Compound & Symmetry & Case & Method & a-axis length [Å] & Crystallographic density D$_{x}$ [g/cm³] & Average distance from each atom to its closest neighbor [Å] \\
\hline
CdNi$_{2}$O$_{4}$ & #227 & spins ferromagnetic & DFT (PBEsol) & 8.436 & 6.501 & 1.975 \\